DFT results

| Crystal | Symmetry | Case | Theory | Remark | Result |
|---|---|---|---|---|---|
| Cr1 Nb1 P4 Ta2 | Pmm2, no. 25 | 1 + 1 superlattice | PET-OMat-S (machine-learned potential) | - | ΔHf -0.76 eV/atom |
| S1 Se1 W1 | - | atomically thin sheet, two layers, parallel, S over a hollow | PBE+D3(BJ) | - | unit-cell edge length a 3.218 Å; mean nearest-neighbor separation 2.454 Å; vertical distance between the top and bottom atoms 9.524 Å; center-to-center interlayer distance 6.262 Å |
| Ge2 Hf1 Ti1 | Amm2, no. 38 | - | vdW-DF2 | doubtful: this method may have relaxed the cell to another structure than the given one | mean atomic volume 19.3 Å³/atom |
| GeC (germanium carbide) | - | atomically thin sheet, two layers, turned 180°, C over a hollow | DFT-HSE06 | - | ionization potential 5.39 eV |
| Hf1 O6 Pb2 Zr1 | P4mm, no. 99 | 2 + 2 superlattice | HSE06@PBE | doubtful: the step to a band edge, which was taken from another method's bands, may not hold here | calculated band gap 3.37 eV |
| PbCl2 | - | sheet, two layers, parallel, Cl over Pb | rev-vdW-DF2 | - | bilayer binding energy 0.177 J/m2 |
| Pt1 Se1 Te1 | P3m1, no. 156 | - | DFT-PBE | - | density of states within about 0.4 eV of the Fermi energy 0.317 states/eV per atom |
| Ge1 O4 Si1 | Pmma, no. 51 | 2 + 2 superlattice | DFT-r2SCAN | - | mean bond length at the Ge site for 4-fold coordination 1.710 Å |
| Al2 Li1 Na1 S4 | P3m1, no. 156 | 2 + 2 superlattice | DFT-PBEsol | doubtful: it includes the strain energy of another functional's geometry | ΔHf -1.04 eV/atom |
| Bi3 Sb1 Y4 | Pm3̄m, no. 221 | - | PET-OMAD-S+D3(BJ) (machine-learned potential) | - | mean atomic volume 28.6 Å³/atom |
| alpha-iron(II) sulphate | Cmcm, no. 63 | - | PBEsol+U | - | total magnetic moment per atom 0.67 Bohr magnetons per atom |
| Ge1 Pb1 Si1 Sn1 | Pmm2, no. 25 | 1 + 1 superlattice | SevenNet-0 (machine-learned potential) | - | compression modulus 51 GPa |
| Pd2SiGe | Pmc21 | 3 + 3 superlattice | DFT-PBE | - | density of states within about 0.4 eV of the Fermi energy 0.259 states/eV per atom |
| Hf1 S1 Se1 Te2 Zr1 | Pm, no. 6 | 1 + 1 superlattice | PBE+D3(BJ) | - | ΔHf -1.17 eV/atom |
| MoTe₂ (molybdenum(IV) telluride) | - | atomically thin sheet | DFT-r2SCAN | doubtful: it includes the strain energy of another functional's geometry | ΔHf -0.28 eV/atom |
| CdNiO2 | P3m1 | - | DFT (LDA) | - | unit-cell edge length a 3.255 Å; length of lattice vector c 5.521 Å; ρ_calc 6.659 g/cc; mean nearest-neighbor separation 1.950 Å; mean bond length at the Ni site for 4-fold coordination 1.917 Å |
| Co1 Ni2 Pd2 | R3m, no. 160 | - | EAM (force field) | - | single-crystal elastic constant C44 46.78 GPa; highest zone-center phonon frequency of the computed cell 272.6 cm⁻¹; ν_VRH 0.348; longitudinal wave velocity of the polycrystalline aggregate 4.751 km/s; transverse acoustic velocity vT in polycrystalline form 2.293 km/s; θD from the mean sound velocity 327.9 K |
| Co1 Mn1 P4 | P2/m, no. 10 | - | LDA (VWN) | - | total magnetic moment per atom 0.00 Bohr magnetons per atom |
| Al4SbAsBi2 | P-4m2 | 1 + 1 superlattice | DFT-PBEsol | - | conduction-band effective mass 0.03 m_0 |
| CoNiSi4 | R-3m | - | DFT-PBE | doubtful: it includes the strain energy of another functional's geometry | ΔHf -0.44 eV/atom |
| Hf1 Nb1 O4 | P2₁, no. 4 | - | DFT-r2SCAN | doubtful | density of states within about 0.4 eV of the Fermi energy 0.405 states/eV per atom |
| SnS₂ (stannic sulfide) | - | atomically thin sheet, two layers, parallel, S over a deeper S | DFT-HSE06 | - | ionization potential 7.32 eV |
| Ge1 Si1 | I4̄m2, no. 119 | 3 + 3 superlattice | Tersoff (force field) | - | mean atomic volume 21.3 Å³/atom |
| Ge1 Pt1 Si1 Ti1 | P2₁, no. 4 | 2 + 2 superlattice | DFT-PBEsol | doubtful: differences from other cells or methods may come from unequal k-meshes, smearings or other settings | density of states within about 0.4 eV of the Fermi energy 0.440 states/eV per atom |